Calculated properties

Within HSE06, LiNbRhAl [F-43m, No. 216] is found to have a calculated smallest valence-to-conduction band separation at the same k-point of 1.33 eV.